Calculations on an O atom (bonded to 2 In and 1 Zn; 3.97 Å from the defect) at interstitial H (charge -1; as a hydroxyl; nearest metals Ga at 2.6 Å, Zn at 2.6 Å, Zn at 2.8 Å, In at 2.9 Å and In at 3.1 Å) in InGaZnO4 (amorphous) with DFT-r2SCAN (remark: such values missed their lab check; a learned potential made the glass; metals trap two of the electrons, and in HSE06 such forms are almost never as stable as charge +1) yield a quadrupole coupling C_Q of ¹⁷O of 5.41 MHz and a field-gradient asymmetry η of 0.56.